* baddeleyite (ZrO2), pair made of a nitrogen-for-oxygen substitution and interstitial hydrogen, charge +1, spin 1/2, on the O site with 3 Zr at a mean 2.09 Å, about C1 symmetry, nucleus: O with 3 Zr at 2.05 to 2.20 Å, 2.64 Å from the atom with the most spin: HSE06 hybrid DFT (remark: this charge is never the stable one; the sign means little, as η is near 1) quadrupolar coupling constant χ of oxygen-17 -1.32 MHz, η 0.99
* dissociative attachment of a free electron to InOF (gas phase, products InF⁻ and O): PBE0-D3(BJ)//ωB97X-D3(BJ) (remark: not checked against measurements) thermochemical threshold at 0 K 1.60 eV
* SnS2/CuInP2Se6 heterostructure (monolayer on polar monolayer), √3×√3 on 1×1 cells, rotated by 30°, the polar layer strained to fit, the polar layer's dipole away from SnS2, which lies on its side without the Cu: HSE06 on r²SCAN+rVV10 geometries (remark: not checked against measurements) computed band gap 1.43 eV
* wurtzite GaN in P63mc, hexagonal, germanium-for-nitrogen substitution, net spin 2 μB at charge +1 and 1 μB at charge 0: HISS (remark: the carrier changes its orbital on the way; such barriers missed their lab check, and real ones can be far lower) Marcus barrier for conduction-band electron capture by the +1 charge state 1.37 eV, non-radiative hole-capture barrier by Marcus theory, starting from charge state 0 0.44 eV
* ring-C6 adsorbed on Si-terminated TaSi2(10-12), ring-C6: a ring of bare carbon atoms: r²SCAN+rVV10//rev-vdW-DF2 (remark: the same calculation in rev-vdW-DF2 missed its lab check; the surface itself rearranges) formation energy relative to CH4(g) and H2(g) 11.08 eV
* BPSG oxide with atomic ratios B/Si = 3/14 and P/Si = 2/14 (simulation cell Si28B6P4O75), reaction P-O + H2O → P-OH + H-O of one molecule with one P-O bond, at one 1.58 Å bond picked for a low transition state, with the attacked P bonded to 4 O, and the leaving O to 1 P and 1 Si at an angle of 131° to the bond: PBE0-D3(BJ) on r²SCAN+rVV10 geometries (remark: the same calculation in r2SCAN+rVV10 missed its lab check on reaction energies; the glass is a bond-switching model) energy of the product minus that of the free molecule plus the empty glass -0.58 eV
* gas-phase ion-pair formation e⁻ + Ag(PMe3) → Ag⁻ + PMe3⁺ + e⁻: PBE0-D3(BJ)//ωB97X-D3(BJ) (remark: not checked against measurements) thermochemical threshold at 0 K 6.99 eV
* the Σ75 (7-51)[11-2] symmetric tilt grain boundary in fcc Cu: PBEsol + Landauer transport (remark: the same calculation in r2SCAN missed its lab check) area-normalized resistance 0.0888 fΩ m², average reflection probability R 9.37 %, Landauer conductance per unit area 1.055 ×10¹⁵ S/m²
* amorphous In-Ga-Zn-O (In:Ga:Zn = 1:2:1), Ga atom (bonded to 5 O; to 4 O without the defect; 4.00 Å from the defect) at an O vacancy holding one H (charge -1; as H on metal; the missing O was bonded to 2 In and 1 Ga; nearest metals Ga at 1.6 Å, In at 1.9 Å, In at 2.3 Å, In at 3.2 Å and Zn at 3.3 Å): r2SCAN meta-GGA (remark: not checked against measurements; a learned potential made the glass; metals trap two of the electrons, and in HSE06 such forms are almost never as stable as charge +1; without the cell's charged background, about 0.2 eV higher per unit of positive charge; with the core hole its sign may differ) initial-state Ga 1s core-level binding energy shift relative to the Ga average in the defect-free film -0.12 eV, initial-state Ga 1s core-level binding energy shift relative to the same atom in the defect-free structure -0.16 eV
* wurtzite Ga0.75Sc0.25N with Lu on 16.7% of the cation sites, stress-free, one quasi-random Ga28Sc12Lu8N48 cell: HSE06 hybrid DFT (remark: not checked against measurements) longitudinal bulk acoustic wave velocity along the c axis, open circuit 6.09 km/s
* Mo in Im-3m, cubic, Ti_Mo-N_i pair, 108-site supercell: RPBE on rescaled r²SCAN geometries (remark: not checked against measurements; the interaction reaches far, so further shells and periodic images may matter) Eb of the most stable configuration found (Eb > 0 for attraction) 0.511 eV
* InGaZnO4 (amorphous, low density, 5.53 g/cm³), O atom (bonded to 2 In, 1 Ga and 1 Zn; 3.46 Å from the defect) at an O vacancy holding two H (charge +2; as one H on metal and a hydroxyl; the missing O was bonded to 3 In and 1 Ga; nearest metals Ga at 1.9 Å, In at 2.3 Å, In at 2.4 Å, In at 2.6 Å and In at 3.5 Å): r2SCAN meta-GGA (remark: not checked against measurements; a learned potential made the glass; includes a lasting rearrangement of the glass; without the cell's charged background, about 0.2 eV higher per unit of positive charge; with the core hole its sign may differ) initial-state O 1s core-level binding energy shift relative to the O average in the defect-free film 0.32 eV, initial-state O 1s core-level binding energy shift relative to the same atom in the defect-free structure -0.01 eV
* Sn_S defect in a free-standing 2H-MoS2 monolayer: HSE06 hybrid DFT (remark: such sites, shapes and spins missed their lab check) net spin magnetic moment (q = -2) 0.0 μ_B, shortest Sn–Mo bond length, charge state -2 2.85 Å, atomic charge of Sn by Bader partitioning, total charge -2 0.33 e
* SiF2(OSiH3) → SiF(OSiH3) + F (gas phase): PBE0-D3(BJ)//ωB97X-D3(BJ) (remark: not checked against measurements) bond dissociation energy (BDE) at 0 K 4.57 eV
* amorphous HfO2 surface with an OH density of 6.7 nm⁻², reaction O-H* + HfCpCl3 → O-HfCl3* + CpH (HfCpCl3 = trichloro(cyclopentadienyl)hafnium) at a full inhibitor layer of (dimethylamino)trimethylsilane (bound by SiMe3(NMe2) + H* → SiC3H9* + C2H7N; 2.5 per nm²), 1.19 nm² cell, gas at 10 Pa: transition-state theory on HSE06-D3(BJ)//r²SCAN+rVV10 (remark: not checked against measurements; one patch of a glass that a learned potential made; with estimated vibrations) log10 of the net rate per site in s⁻¹ at 150 °C, ignoring competing reactions -12.1, log10 of the net rate per site in s⁻¹ at 250 °C, ignoring competing reactions -10.2, log10 of the net rate per site in s⁻¹ at 350 °C, ignoring competing reactions -8.8
* gas-phase reaction Ta(NEtMe)5 + HF → TaF(NEtMe)4 + HNEtMe: ωB97M(2)//PBE0-D3(BJ) (remark: not checked against measurements) enthalpy of reaction at 298 K -110.1 kJ mol⁻¹